First-principles data

hydrogen interstitial (H_i) in amorphous In-Sn oxide with In:Sn = 9:1, site average | HISS (remark: a learned potential made the glass; not checked against measurements; some of its traps are shallow in r2SCAN, and may ionise in a larger cell) | energy of a hydroxyl with two nearby trapped electrons relative to the hydride in charge state -1: -0.02 eV